DFT results

Nb2VZn in P4/mmm by DFT-r2SCAN => density of states within about 0.2 eV of the Fermi level 0.834 states/eV per atom, mean Fermi velocity 3.365 10⁵ m/s